Computed values

With harmonic transition-state theory on r2SCAN+rVV10//rev-vdW-DF2, we obtain for the reaction Al(CH3)2ClI* → Al(CH3)ClI* + CH3* on Al-terminated Al3Ta(110) (remark: the same calculation in rev-vdW-DF2 missed its lab check on barriers; the barrier may be too low, as DFT didn't follow the whole path) a log10 of the forward rate coefficient in s⁻¹ at 200 °C of 0.8, a log10 of the forward rate coefficient in s⁻¹ at 300 °C of 2.7, a log10 of the forward rate coefficient in s⁻¹ at 400 °C of 4.0 and a 300 °C reverse rate constant per site at unit coverages, log10(k/s⁻¹) of -1.6.